r2SCAN+rVV10 run on monoclinic PdNiSe4 (#10) finished: states at the Fermi level per eV per atom of its element (Ni 3d) = 0.55, states at the Fermi level per eV per atom of its element (Pd 4d) = 0.30, states at the Fermi level per eV per atom of its element (Se 4p) = 0.39
r2SCAN+rVV10 run on orthorhombic PbCN2 (lead carbodiimide) (#62) finished: elastic constant (C11) = 91.8 GPa, elastic constant (C12) = 39.3 GPa, elastic constant (C13) = 32.1 GPa, elastic constant (C22) = 77.9 GPa, elastic constant (C23) = 22.3 GPa, elastic constant (C33) = 45.4 GPa
DFT-r2SCAN run on rhombohedral IrCr2C (#160) finished: states at Fermi level with spin-orbit coupling = 0.69 per eV per atom, cohesive energy with spin-orbit coupling = 5.32 eV/atom
r2SCAN+U run on Cs3CoF5 (I4/mcm) finished: energy above hull = 37 meV/atom, density = 4.57 g/cm³
DFT-r2SCAN run on orthorhombic BaSiN2 (#64) finished: bulk over shear modulus = 2.53, longitudinal sound speed = 5.46 km/s, transverse sound speed = 2.78 km/s, mean sound speed = 3.11 km/s, Debye temperature = 374 K, minimum lattice thermal conductivity = 1.0 W/(m K)
DFT-r2SCAN run on monoclinic SnWO4 (stannous tungstate) (#13) finished: density = 6.49 g/cm³
r2SCAN+rVV10 run on FrKSnS3 (C2/m) finished: energy of formation = -1.11 eV/atom
DFT-r2SCAN run on tetragonal Ga4Rh3Ru (#123) finished: unscreened plasma energy of free electrons = 4.90 eV, lowest plasmon = 19.51 eV, sunlight absorbed by an opaque piece = 48 %, daylight through a 10 nm film = 26 %, width of hyperbolic range = 0.00 eV, mean interband ε2 from 800 to 2500 nm = 19